Computed values

tetragonal AsCuSe₄Zn (space group I4̄) by r2SCAN+rVV10 -> modulus of rigidity (G) 27.1 GPa, elastic modulus (E) 68.6 GPa
CsCl-type AgGd (space group Pm3̄m) by r²SCAN -> modulus of rigidity (G) 28 GPa, elastic modulus (E) 74 GPa
cubic HgNa₂Te (space group Fm3̄m) by r²SCAN -> modulus of rigidity (G) 14 GPa, elastic modulus (E) 35 GPa
IrVO4 (space group P-421m) by GGA-PBE -> modulus of rigidity (G) 90 GPa, elastic modulus (E) 241 GPa